Simulation summary

With r2SCAN+rVV10, we obtain for a film of tetragonal BaTiO3 (100) on tetragonal PbTiO3 (100) a work of interfacial separation of 2.63 J/m^2, a shortest film–substrate distance of 1.99 Å and an interface dipole of -3.20 eV.

Calculations on a film of hexagonal TiSe (10-10) on half-Heusler YPtSb (110) with r2SCAN+rVV10 (remark: this method failed a lab check: work of separation) yield a work of interfacial separation of 1.44 J/m^2.

With r2SCAN+rVV10, we obtain for the CaF2 (111)–Pd (001) interface (remark: this method failed a lab check: a work of adhesion's change between two substrates) a work of separation (WoS) of 0.570 J/m^2, a work of adhesion (lesser of the work of separation and twice the metal surface energy) of 0.572 J/m^2 and a θc of 137 degrees.

Calculations on a film of rhombohedral RbYS2 (0001) on trigonal MgI2 (0001) with r2SCAN+rVV10 yield a work of interfacial separation of 0.149 J/m^2, a shortest film–substrate distance of 3.87 Å and an interface dipole of -0.443 eV.

With r2SCAN+rVV10, we obtain for a film of fcc Pt (111) on tetragonal CuAlS2 (101) (remark: this method failed a lab check: work of separation) a work of interfacial separation of 1.63 J/m^2.

Calculations on a film of orthorhombic Ca2SnO4 (010) on wurtzite-derived Mg2PN3 (100) with r2SCAN+rVV10 yield a work of interfacial separation of 1.33 J/m^2, a shortest film–substrate distance of 2.00 Å and an interface dipole of -0.791 eV.

Calculations on a film of rock-salt LuN (100) on cubic Ca3SnO (100) with r2SCAN+rVV10 yield a work of interfacial separation of 1.21 J/m^2, a shortest film–substrate distance of 2.18 Å and an interface dipole of 0.521 eV.

Calculations on the Si-terminated Ti3SiC2 (0001)–Li (110) interface with r2SCAN+rVV10 yield a work of separation (WoS) of 2.75 J/m^2, a work of adhesion (lesser of the work of separation and twice the metal surface energy) of 1.10 J/m^2, a θc of 0 degrees and an interface distance d_int of 1.87 Å.